## rhombohedral CuPt3Sc4 [R-3m, no. 166], Cu–Pt antisite pair, charge: 0
DFT-r2SCAN results
energy required to interchange two atoms on nearby lattice sites: 0.06 eV

## monoclinic ICl3 (iodine trichloride) [P2_1/c, no. 14], Se at the Cl position, 4e (0.29, 0.08, 0.32), μi from equilibrium with the host's decomposition phases
r2SCAN+rVV10 with HSE06 band edges results
formation energy (EF = Eg/2): 3.29 eV